Calculated properties

Formula; Symmetry; System; Method; Remark; Result
monoclinic IGZO (InGaZnO4); P2/m; P dopant on an O site (P_O), Ga and Zn ordered in rows, charge 0, spin 1/2, on the O site with 2 Ga and 2 Zn at a mean 2.03 Å, about Cs symmetry, nucleus: Zn with 4 O at 1.92 to 2.04 Å and 1 P at 2.42 Å, 2.42 Å from the atom with the most spin; PBEsol on HSE06 geometries; this charge is never the stable one; "⁶⁷Zn quadrupolar coupling constant C_Q -8.47 MHz; Voronoi spin population of the atom 0.087 electrons"
reaction Al(CH3)2* → Al(CH3)* + CH3* on Al/Ni-terminated NiAl(110) precovered with 6.4 CH per nm²; -; supercell area of 0.94 nm²; harmonic transition-state theory on r²SCAN+rVV10//rev-vdW-DF2; "the same calculation in rev-vdW-DF2 missed its lab check on clean surfaces' barriers; the layer rearranges into a lower form than its reference; the layer has a lower arrangement that the search missed"; common logarithm of the rate constant of the back reaction in s⁻¹ per site, at 300 °C and unit coverages 8.9
amorphous In-Ga-Zn oxide (In:Ga:Zn = 2:1:1); -; "O atom (neighbours In at 2.08 Å (which has 5 O), In at 2.13 Å (6 O), In at 2.16 Å (5 O); 2.86 Å from the defect) at an O vacancy (charge 0; the missing O was bonded to 2 In and 2 Zn; nearest metals Zn at 1.6 Å, Zn at 1.9 Å, In at 2.1 Å, In at 2.5 Å and Ga at 3.4 Å)"; DFT (r2SCAN); "such values missed their lab check; a learned potential made the glass"; "C_Q(¹⁷O) 4.22 MHz; electric-field-gradient (EFG) asymmetry η 0.70"
Ag (single atom) / free-standing 1L h-BN with tetravacancy (1 B + 3 adjacent atoms missing); -; -; RPBE on r²SCAN+rVV10 geometries; "not checked against measurements; leaving the opening costs more; this method shows no barrier at that structure"; cross-layer diffusion barrier from the global-minimum site -0.10 eV